Computed values

orthorhombic Ta$_{11}$Ru [Immm], (001) surface, 20.6-Å-thick slab; r²SCAN; density of states within about 0.2 eV of the Fermi level 0.989 states/eV per atom
MoIr$_8$, (100) film, approximately 8 Å thick, {110} in cubic notation; HSE06; density of states within about 0.2 eV of the Fermi level 0.721 states/eV per atom